* titanium indium sulfide (Ti2InS) (space group R3m): DFT (r2SCAN) worst-axis ρ0λ 35.5 ×10⁻¹⁶ Ω m²
* Li3Hg2Tl (space group P4/mmm): DFT (r2SCAN) absorption cross section per particle volume (C_abs/V) for a small sphere immersed in water, 400 to 700 nm 12 μm²/μm³, absorption cross section per particle volume (C_abs/V) for a small sphere immersed in water, 700 to 1350 nm 1.7 μm²/μm³
* Pt5GaSn (space group P4/mmm): DFT (r2SCAN) density of states at the Fermi level with spin-orbit coupling 0.45 per eV per atom
* Mg2B24C (space group P-4n2): DFT (r2SCAN) mean net atomic charge of Mg from Bader analysis 1.68 e, mean net atomic charge of B from Bader analysis -0.04 e, mean net atomic charge of C from Bader analysis -2.37 e